DFT results

- PbF4 in C2/c: r2SCAN+D3(BJ) mean distance between the lead site and the 4 closest atoms 2.171 angstrom